zinc-blende AlP (space group No. 216), +2.4% (110) biaxial strain, out-of-plane dimension fixed | DFT (LDA) | wavenumber of the lowest-lying optical phonon at the Brillouin zone centre (negative if imaginary): 409.7 cm-1
AuPt (space group No. 123) | DFT-PBEsol | wavenumber of the lowest-lying optical phonon at the Brillouin zone centre (negative if imaginary): 102.5 cm-1
Al5Sb4Bi (space group No. 119) | PET-OMAD-S (machine-learned potential) | wavenumber of the lowest-lying optical phonon at the Brillouin zone centre (negative if imaginary): 44.02 cm-1
ordered In0.75Ga0.25Sb (space group No. 215) | DFT-PBE | wavenumber of the lowest-lying optical phonon at the Brillouin zone centre (negative if imaginary): 34.25 cm-1
Al2GaAs3 (space group No. 119), (110)-plane biaxial strain: +3% | GFN1-xTB (tight binding) | wavenumber of the lowest-lying optical phonon at the Brillouin zone centre (negative if imaginary): 58.02 cm-1
GeTiO3 (space group P4mm) | revPBE+U | wavenumber of the lowest-lying optical phonon at the Brillouin zone centre (negative if imaginary): -89.78 cm-1 | mean high-frequency relative permittivity: 5.109 | directionally averaged long-wavelength refractive index: 2.260 | double refraction (n_e − n_o): 0.013
La3Sn (space group No. 221) | DFT-PBEsol | wavenumber of the lowest-lying optical phonon at the Brillouin zone centre (negative if imaginary): 78.51 cm-1
K3TaO8 (space group I-42m), -1.5% biaxial strain in the (001) plane | r2SCAN+D3(BJ)-ATM | wavenumber of the lowest-lying optical phonon at the Brillouin zone centre (negative if imaginary): 45.92 cm-1 | mean high-frequency relative permittivity: 2.653 | directionally averaged long-wavelength refractive index: 1.629 | double refraction (n_e − n_o): 0.024
ordered Ge0.75Si0.25 (space group No. 12), +1.6% (100) biaxial strain, out-of-plane dimension fixed | DFT-PBEsol | wavenumber of the lowest-lying optical phonon at the Brillouin zone centre (negative if imaginary): 83.37 cm-1
InSe (space group No. 160) | PBE+D3(BJ) | wavenumber of the lowest-lying optical phonon at the Brillouin zone centre (negative if imaginary): 38.81 cm-1
FeRuNi2 (space group No. 225) | MACE-MPA-0 (machine-learned potential) (remark: not the ground state) | wavenumber of the lowest-lying optical phonon at the Brillouin zone centre (negative if imaginary): 136.3 cm-1
fluorite-type Al2Cu (space group Fm-3m), -2% biaxial strain in the (001) plane | DFT-PBEsol | wavenumber of the lowest-lying optical phonon at the Brillouin zone centre (negative if imaginary): 270.9 cm-1
ordered Sn0.25Si0.75O2 (space group No. 143) | SevenNet-0+D3(BJ) (machine-learned potential) | wavenumber of the lowest-lying optical phonon at the Brillouin zone centre (negative if imaginary): -55.70 cm-1
YScAlN3 (space group Imm2) | PET-OMat-S (machine-learned potential) | wavenumber of the lowest-lying optical phonon at the Brillouin zone centre (negative if imaginary): -228.2 cm-1
hafnon (HfSiO4), +1.2% axial strain in the [100] direction | DFT-PBE | wavenumber of the lowest-lying optical phonon at the Brillouin zone centre (negative if imaginary): 146.7 cm-1
InSc2N3 (space group No. 71) | DFT-PBEsol | wavenumber of the lowest-lying optical phonon at the Brillouin zone centre (negative if imaginary): 135.2 cm-1
TiRuC (space group No. 189) | PET-MAD-S 1.6 (machine-learned potential) | wavenumber of the lowest-lying optical phonon at the Brillouin zone centre (negative if imaginary): 131.9 cm-1
epsilon-Fe | optB88-vdW | wavenumber of the lowest-lying optical phonon at the Brillouin zone centre (negative if imaginary): 249.8 cm-1
ZrGeO4 (space group No. 65) | DFT-PBEsol | wavenumber of the lowest-lying optical phonon at the Brillouin zone centre (negative if imaginary): 122.7 cm-1 | mean high-frequency relative permittivity: 4.934 | directionally averaged long-wavelength refractive index: 2.221
Ge5Sn7 (space group No. 25) | PET-OMAD-S (machine-learned potential) | wavenumber of the lowest-lying optical phonon at the Brillouin zone centre (negative if imaginary): 31.40 cm-1
cubic perovskite BaTiO3, at 4 GPa | DFT-PBE | wavenumber of the lowest-lying optical phonon at the Brillouin zone centre (negative if imaginary): -228.1 cm-1
FePt2Au (space group No. 123) | EAM (force field) (remark: not the ground state) | wavenumber of the lowest-lying optical phonon at the Brillouin zone centre (negative if imaginary): 94.61 cm-1
MoRu (space group No. 187), (0001)-plane biaxial strain: -1.2% | MACE-MPA-0 (machine-learned potential) | wavenumber of the lowest-lying optical phonon at the Brillouin zone centre (negative if imaginary): 104.2 cm-1
Nb2C (space group No. 164), +1% (0001) biaxial strain, out-of-plane dimension fixed | DFT-r2SCAN | wavenumber of the lowest-lying optical phonon at the Brillouin zone centre (negative if imaginary): 150.1 cm-1